r2SCAN meta-GGA run on Si2Zr in Cmcm, #63, phosphorus hopping between interstitial positions, equilibrium site P in place of an ejected Si, saddle of highest energy on the (010) in-plane path, P with 4 nearest Si and 4 nearest Zr, host Si moved off lattice sites finished: d_min(P-Si) = 2.57 angstrom, d_min(P-Zr) = 2.77 angstrom, off-centre distance of phosphorus from the closest ideal silicon site (vacated) = 0.03 angstrom